First-principles data

Mg3BN3 (magnesium boronitride) (P4/mmm), sheared by +2.4% between the [110] and [001] axes; PBEsol; lowest optical phonon at the zone centre (negative if imaginary): 145.1 cm⁻¹; mean lattice thermal conductivity at 300 K: 15.34 W/(m K); lattice thermal conductivity across the c axis at 300 K: 17.55 W/(m K); lattice thermal conductivity along the c axis at 300 K: 10.94 W/(m K); mean lattice thermal conductivity at 300 K with a single isotope of each element: 15.79 W/(m K)
TiCuZnSn (Pmmm); PET-OMAD-S (machine-learned potential); lowest optical phonon at the zone centre (negative if imaginary): 79.23 cm⁻¹
BaRh2In (R-3m); PET-OMAD-S (machine-learned potential); lowest optical phonon at the zone centre (negative if imaginary): 50.19 cm⁻¹
L12 NbZn3; PBEsol; lowest optical phonon at the zone centre (negative if imaginary): 147.7 cm⁻¹
M-fergusonite lutetium orthoniobate, -1% (001) biaxial strain; PBEsol; lowest optical phonon at the zone centre (negative if imaginary): 113.5 cm⁻¹
ordered In0.25Ga0.5Al0.25P (P3m1); PBEsol; lowest optical phonon at the zone centre (negative if imaginary): 50.91 cm⁻¹
InB4N5 (I-4m2); SevenNet-l3i5 (machine-learned potential); lowest optical phonon at the zone centre (negative if imaginary): 118.4 cm⁻¹
Sc2Se3 (R-3m); LDA; lowest optical phonon at the zone centre (negative if imaginary): 69.33 cm⁻¹; mean electronic relative permittivity: 10.35; long-wavelength refractive index (mean over directions): 3.216